DFT results

rev-vdW-DF2//r²SCAN+rVV10 run on clean p(2×2)-reconstructed Si(100) surface with buckled dimers, etch step (*Si)2(*SiBr)SiBr → (*Si)2SiBr2 + *Si (Br moving from its neighbour; once the site has reacted with 1 Br2), 1.18 nm² cell (remark: not checked against measurements; other bonds change too; the product isn't quite the equation's) finished: reaction energy = 0.35 eV
r²SCAN+rVV10 run on slab model of the orthorhombic Pca21 Hf₀.₅Zr₀.₅O₂ (100) surface (free-standing, 6 cation layers), polar axis c, Hf and Zr in alternate planes, with 1 × (O added as a peroxide) on each face per 26 Å² cell (remark: not checked against measurements) finished: CN_eff (cation layer 1 from the polarization's positive face) = 6.0, CN_eff (cation layer 2 from the polarization's positive face) = 6.3, CN_eff (cation layer 3 from the polarization's positive face) = 6.5, CN_eff (cation layer 4 from the polarization's positive face) = 6.6, CN_eff (cation layer 5 from the polarization's positive face) = 6.3, CN_eff (cation layer 6 from the polarization's positive face) = 5.8
transition-state theory on HSE06-D3(BJ)//r²SCAN+rVV10 run on amorphous TiO₂ with 4.1 OH/nm², tricarbonyl(cycloheptatriene)molybdenum adsorbed, 1.46 nm² cell, gas at 10 Pa (remark: not checked against measurements; one patch of a glass that a learned potential made) finished: log10 of the equilibrium fractional coverage by the intact molecule at 250 °C, ignoring reactions = -3.3
ωB97M-V//ωB97X-D3(BJ) run on the gas-phase dissociation HfCl3(NMe2)⁻ → HfCl2(NMe2) + Cl⁻ (remark: not checked against measurements) finished: dissociation energy D_0 = 2.33 eV
HSE06 ΔSCF on r²SCAN geometries run on amorphous Ga2O3, O atom (neighbours Ga at 1.83 Å (which has 4 O), Ga at 1.92 Å (6 O), Ga at 1.97 Å (5 O); 2.5 Å from the defect) at interstitial H (charge -1; as H on metal; nearest metals Ga at 1.6 Å, Ga at 2.0 Å, Ga at 2.7 Å, Ga at 2.8 Å and Ga at 3.2 Å) (remark: not checked against measurements; a learned potential made the glass; usually not the lowest form at this charge; without the cell's charged background, about 0.2 eV higher per unit of positive charge) finished: core-electron binding energy shift ΔCEBE of O 1s from the O mean in the defect-free film = -0.10 eV
RPBE//r²SCAN+rVV10 run on amorphous InGaZnO₄ with 6.9 OH/nm², reaction O-H* + O-Ta(NMe2)4* → (O)2Ta(NMe2)3* + HNMe2 (later ligand exchange; following O-H* + Ta(NMe2)5 → O-Ta(NMe2)4* + HNMe2; the grafted Ta is bonded to two O of the surface), 1.16 nm² cell (remark: not checked against measurements; one patch of a glass that a learned potential made) finished: reaction energy to the separated products = 0.40 eV, ΔE(ads. products), pre-desorption reaction energy = 0.77 eV, E_des of the gaseous product = -0.36 eV
transition-state theory on r²SCAN+rVV10 run on amorphous SiO₂ with 4.1 OH/nm², reaction O-H* + MoCp2H2 → O-MoH(C5H5)2* + H2 (MoCp2H2 = bis(cyclopentadienyl)dihydridomolybdenum) at a full inhibitor layer of bis(dimethylamino)dimethylsilane (bound by SiMe2(NMe2)2 + H* → SiC4H12N* + C2H7N; 2.1 per nm²), 1.45 nm² cell, gas at 10 Pa (remark: not checked against measurements; one patch of a glass that a learned potential made; the separated products may be too high; the slab has a lower form; with estimated vibrations) finished: Arrhenius activation energy for product desorption into the gas phase at 250 °C = 0.09 eV, log10 of the frequency factor for desorption of the gaseous product in s⁻¹ at 250 °C = 12.3, log10 k_des (k_des in s⁻¹) for the gaseous product at 250 °C = 11.5
ωB97M-V//ωB97X-D3(BJ) run on the gas-phase dissociative electron attachment e⁻ + Rh(MeCp)(cod) → Rh(cod) + MeCp⁻, cod: 1,5-cyclooctadiene (remark: not checked against measurements) finished: 0 K thermochemical limit for the reaction = 2.31 eV
ωB97M-V/C-PCM//B3LYP-D4 run on the aqueous cleavage of the Ga-As bond of Ga(OH)2(H2O)-AsH2 (a cluster model of GaAs) by H3PO4, no further explicit waters, etchant at 1 mol/L, a path on which the metal first binds the new group (remark: this method missed its lab check; the change with temperature is unreliable; the metal has fewer neighbors than in many solids, so may react far more easily than its film; the metal may hold too few waters; ωB97M-V's barriers on metals are below measured ones) finished: per-bond log10 TST rate (rate in s⁻¹) for 1 M etchant at T = 80 °C = 0.2, per-bond log10 TST rate (rate in s⁻¹) for 1 M etchant at T = 160 °C = 2.5
LAK on r²SCAN geometries run on InP (F-43m) with Ge on 3.7% of the In sites (7.3×10²⁰ cm⁻³), periodic array of neutral dopants, at the undoped r2SCAN+rVV10 lattice, no spin-orbit coupling (remark: not checked against measurements; its carriers are neither clearly free nor bound; the conduction band edge is ill-defined) finished: doping-induced energy shift of the bottom level of the split CB edge manifold = -0.453 eV, spectral weight (split conduction band edge, lowest level) = 44 %, energy shift on doping of the second-lowest component of the split conduction band minimum = 0.209 eV, Bloch spectral weight of the next-to-lowest level of the split CB edge = 55 %
ωB97M-V/SMD//B3LYP-D4 with no outer waters run on [TaOF₂(OH)₃]²⁻(aq), octahedral, singlet finished: highest occupied MO energy = -10.002 eV, energy of the lowest unoccupied molecular orbital (which may be diffuse) = 0.983 eV, ΔE_solv (continuum model) = -902.9 kJ mol⁻¹, total dipole moment (COM origin) = 5.98 D
transition-state theory on rev-vdW-DF2//r²SCAN+rVV10 run on amorphous Si3N4 with 4.3 NH2 and 4.3 NH per nm², reaction N-H* + AlH3(NMe3) → N-AlH2(NMe3)* + H2 (AlH3(NMe3) = trihydrido(trimethylamine)aluminium), 1.16 nm² cell, gas at 10 Pa (remark: this method missed its lab check on sticking probabilities; its edge-sharing tetrahedra may be unusually reactive; one patch of a glass that a learned potential made; the slab has a lower form; with estimated vibrations) finished: log10 of net reaction events per site per second at 150 °C, disregarding competing reactions = -3.1, log10 of net reaction events per site per second at 250 °C, disregarding competing reactions = -2.4, log10 of net reaction events per site per second at 350 °C, disregarding competing reactions = -1.9, log10 of net reaction events per site per second at 450 °C, disregarding competing reactions = -1.6
r²SCAN+rVV10 run on substrate-free HfO₂ film 6 cation layers thick, cut parallel to the (1̄11) plane of the monoclinic P21/c crystal, bare, doped with 2 Nd for Hf and 1 O vacancy per 44 Å² cell, dopants in the outermost cation layer (remark: not checked against measurements; the k-mesh can miss a band edge; 4f levels left out) finished: vacuum level on the side nearer the dopants minus the valence band edge energy = 5.43 eV, VBM depth below the far-side vacuum level = 6.84 eV, electron affinity (EA) at the face closest to the dopants = 1.56 eV, electron affinity E_ea of the film face away from the dopants = 2.97 eV, calculated band-gap energy (counting any surface states) = 3.88 eV
DD-PBE0 run on a-In-Ga-O (In:Ga = 3:1) containing an O_i defect, at a site where it rests at charge 0 as a peroxide ion, with O bonded to Ga at 2.03 Å, Ga at 2.03 Å, In at 2.22 Å, and O bonded to In at 2.25 Å, In at 2.29 Å (remark: a learned potential made the glass; not checked against measurements, and a related check on crystals missed; a single hole may be bound too weakly; one site in one model) finished: effective electron correlation energy (U) = -1.24 eV
RPBE run on single O adatom on bare Ti-terminated TiN(111) (remark: not checked against measurements; the program warned about an electronic state; the slab's magnetism may be an artefact) finished: adsorption energy referenced to the isolated gas-phase atom (negative if bound) = -7.982 eV
transition-state theory on r²SCAN+rVV10 (no better than guessing on published processes) run on pair of bare W(110) and, as its reference, amorphous SiO₂ with 4.1 OH/nm², initial uptake of tricarbonyl(trimethylenemethane)ruthenium after the inhibitor butanal (100 Pa; a full layer wherever it stays), precursor at 10 Pa (remark: this method missed its lab check on sticking probabilities; first steps on ideal surfaces, not a film's selectivity; one patch of a glass that a learned potential made; the limits are for a further step that takes 1 s or no time; the reference surface relaxed to a lower form; the slab has a lower form; this approach missed its lab check on selectivity; uptake on W(110) is rough) finished: log10 uptake-rate ratio, W(110) over SiO₂, at 150 °C (lower bound) = -8.2, log10 uptake-rate ratio, W(110) over SiO₂, at 250 °C (lower bound) = -9.5, log10 uptake-rate ratio, W(110) over SiO₂, at 350 °C (lower bound) = -10.4, upper limit of log10 of the uptake rate on W(110) over that on SiO₂ at 150 °C = -7.0, upper limit of log10 of the uptake rate on W(110) over that on SiO₂ at 250 °C = -4.5, upper limit of log10 of the uptake rate on W(110) over that on SiO₂ at 350 °C = -2.0